We ran DFT-PBEsol on ordered In<sub>0.75</sub>Ga<sub>0.25</sub>N (P3m1) ((0001) plane strained biaxially by +0.5%) and found that its strain perpendicular to the (0001) plane is -0.346 %. When Ga<sub>4</sub>N<sub>3</sub>P (P3m1) is calculated with PBE+D3(BJ), the average nearest-neighbor distance is 2.028 Å, the lattice constant a is 3.210 Å and the average distance from the Ga site to its 3 nearest neighbors is 2.028 Å.